At the DFT (r2SCAN) level, the recoil ejection of O from the surface of α-cristobalite SiO2(101) with 4.9 OCH3 per nm² (kick along the outward normal to the O atom, which has 2 O-Si bonds to the surface and lies 3.31 Å below the highest atom, 1.63 nm² cell at 0 K) shows a mean length of its O-Si bonds to the surface (before the kick) of 1.62 Å, a Bader charge of the kicked O (before the kick) of -1.61 e and a mean Bader charge of the Si bonded to it (before the kick) of 3.24 e.